Calculations on Ir3Zr2Ca (P4/mmm, No. 123) with r²SCAN yield a ΔEf of -0.79 eV atom⁻¹.
With HSE, we obtain for Heusler Pd2TiSn (Fm-3m) a computed band-gap energy of 0.00 eV.
With r²SCAN, we obtain for NiY3Si3 (C2/m, No. 12) an avg. Bader charge (Y) of 1.56 e, an avg. Bader charge (Ni) of -0.75 e and an avg. Bader charge (Si) of -1.31 e.
With r²SCAN+U, we obtain for BaCr2Nb2O11 (C2) a hole eff. mass (15° from a) of 6.1 m_0, an effective mass of holes in the b direction of 18 m_0 and an effective hole mass along a direction tilted 15° from the normal to the a–b plane of 25 m_0.
Calculations on SnHgCa (P6_3mc, No. 186) with r²SCAN yield a ħω_p of 1.57 eV, a √⟨v_F²⟩ of 4.51 ×10⁵ m/s, a ρ0λ product of 101 ×10⁻¹⁶ Ω m², a min. plasma freq. of 1.12 eV, a maximum plasma energy ħω_p of 1.76 eV and a best-axis ρλ of 83.5 ×10⁻¹⁶ Ω m².
Calculations on U3Rb4O10 (Cmmm, No. 65) with HSE yield a computed direct band gap of 2.84 eV.
With r²SCAN, we obtain for CuHf (P4/nmm, No. 129) an optical reflectivity R at 450 nm of 59 %, an optical reflectivity R at 550 nm of 53 %, an optical reflectivity R at 633 nm of 53 % and an optical reflectivity R at 650 nm of 53 %.
With r²SCAN+rVV10, we obtain for SnHfNa2Te4 (P2/m, No. 10) an ε″ (interband, 0.5 eV) of 0.49, an ε″ (interband, 0.75 eV) of 0.32, an ε″ (interband, 1 eV) of 1.3, an ε″ (interband, 1.25 eV) of 7.1, an ε″ (interband, 1.5 eV) of 14 and an ε″ (interband, 2 eV) of 5.5.
With r²SCAN, we obtain for AgPdZrHf (P4mm, No. 99) a Hf–Pd nearest-neighbor distance of 2.78 Å, a Pd–Ag nearest-neighbor distance of 2.87 Å and a Zr–Ag nearest-neighbor distance of 2.92 Å.
With r²SCAN, we obtain for Ga2PdRh2 (P4/mbm, No. 127) a bulk resistivity times mean free path along the axis where the product is largest of 15.7 ×10⁻¹⁶ Ω m².
Calculations on RbBrF2 (P6_3/mmc, No. 194) with r²SCAN yield an ab-plane effective electron mass of 1.7 m_0 and an electron mass parallel to the c-axis of 0.78 m_0.
With r²SCAN+rVV10, we obtain for PbSrO2 (P2_1/m, No. 11) a Pb–O nearest-neighbor distance of 2.13 Å and a Sr–O nearest-neighbor distance of 2.43 Å.
Calculations on RuFe4V5 (P4/mmm, No. 123) with r²SCAN yield a μ0M of 0.26 T and a DOS spin polarization at EF of 5 %.
Calculations on TiPd9Cu2 (P4/mmm) with r²SCAN (remark: metallic, and in good metals electrons carry most of the heat) yield a ratio of bulk to shear moduli (K/G) of 3.14, a compressional wave velocity of 4.87 km/s, a shear wave velocity of 2.30 km/s, a mean sound speed of 2.59 km/s, a θD of 317 K and a minimum lattice contribution to the thermal conductivity of 0.89 W/(m·K).
With r²SCAN, we obtain for In2CuIr (Amm2, No. 38) an ε″ (interband, 0.5 eV) of 27, an ε″ (interband, 0.75 eV) of 31, an ε″ (interband, 1 eV) of 33, an ε″ (interband, 1.25 eV) of 27, an ε″ (interband, 1.5 eV) of 24 and an ε″ (interband, 2 eV) of 17.
With r²SCAN, we obtain for Al3RuZr3Si2 (P-62m, No. 189) a μ0M of 0.022 T and a DOS spin polarization at EF of -2 %.
With r²SCAN shifted to the HSE06 gap, we obtain for SrCa3C4O12 (R32, No. 155) a photon energy hν at the 1 per micron onset of direct absorption of 7.24 eV, a computed E_onset − Eg of 0.39 eV, a photon energy hν at the 10 per micron onset of direct absorption of 7.47 eV, an α_dir(589 nm) of 0.00 per μm and a photovoltaic efficiency limit of a 0.5 μm film from direct optical transitions of 0.0 %.
With r²SCAN, we obtain for Al3Mn4Zr2C3 (C2/c, No. 15) a shear modulus of 118 GPa, an E-modulus of 275 GPa, a ν of 0.16, a crystal density of 5.66 g/cm³, a bulk modulus −V(∂P/∂V) of 136 GPa and a universal anisotropy index A^U of 0.02.
Calculations on Ce2N2H (P-3m1, No. 164) with r²SCAN yield a ⟨ε2^inter⟩ (800–2500 nm) of 2.0.
Calculations on Ba4SbS2 (Cmcm, No. 63) with r²SCAN+rVV10 yield a 11 component of the elastic stiffness tensor in Voigt notation of 66.0 GPa, a 12 component of the elastic stiffness tensor in Voigt notation of 25.0 GPa, a 13 component of the elastic stiffness tensor in Voigt notation of 20.2 GPa, a 22 component of the elastic stiffness tensor in Voigt notation of 46.5 GPa, a 23 component of the elastic stiffness tensor in Voigt notation of 23.7 GPa and a 33 component of the elastic stiffness tensor in Voigt notation of 51.9 GPa.
Calculations on TlAsClF3 (P-1, No. 2) with r²SCAN yield a volume of 21.1 A^3/atom.
With r²SCAN, we obtain for HfSb (Cmcm, No. 63) a real part of the dielectric function at 633 nm of 8.0 and an imaginary dielectric function ε2(633 nm) of 20.
Calculations on SnTi9O20 (C2/m, No. 12) with r²SCAN yield a mean Bader basin volume V_Bader of Ti of 6.9 Å³, a mean Bader basin volume V_Bader of Sn of 9.6 Å³ and a mean Bader basin volume V_Bader of O of 12.3 Å³.
With r²SCAN, we obtain for Y2Ga3Ge (Pmm2) a g(EF) of 0.29 per eV per atom.
With r²SCAN, we obtain for In5Zn2Mg4 (P2/m, No. 10) a colour parameter L* of 94, a color coordinate a* of 1, a b* value of 3 and a chroma in the CIE L*a*b* colour space of 3.
With r²SCAN, we obtain for Al3RbP6O20 (C222_1, No. 20) a shear modulus of 44.8 GPa, an E-modulus of 108 GPa, a ν of 0.21, a crystal density of 2.91 g/cm³, a bulk modulus −V(∂P/∂V) of 61.3 GPa and a universal anisotropy index A^U of 0.30.
Calculations on PbCs2Cl4 (I4/mmm, No. 139) with r²SCAN+rVV10 yield a m*_DOS (electrons) of 0.90 m_0, an effective density of states for electrons at T = 300 K of 2.1e+19 cm⁻³, a ΔE to next CB of 0.00 eV, an effective mass of a hole (m*h) of 0.36 m_0, a hole density-of-states effective mass of 1.1 m_0 and an effective density of states in the valence band at 300 K of 2.8e+19 cm⁻³.
With r²SCAN, we obtain for Zn3Ru2La (P6/mmm, No. 191) a La 5d PDOS at EF (states/eV/La atom) of 0.61, a La 4f PDOS at EF (states/eV/La atom) of 0.079, a Ru 4d PDOS at EF (states/eV/Ru atom) of 1.15 and a Zn 3d PDOS at EF (states/eV/Zn atom) of 0.018.
With r²SCAN, we obtain for Zn2SeS (P-4m2, No. 115) a conduction-band effective mass of 0.17 m_0.
With r²SCAN+U, we obtain for Ca2CuWO6 (P21/c) a largest sphere-integrated spin magnetisation of 0.73 Bohr magnetons and an energy of the lowest competing magnetic order relative to the lowest altermagnetic order of -5.6 meV per magnetic atom.
Calculations on Hf4AlSnC2 (P-6m2) with r²SCAN yield a DOS at EF with SOC of 0.31 per eV per atom.
With r²SCAN, we obtain for InPd2Ca2 (C2/c, No. 15) a g(EF) of 0.28 per eV per atom.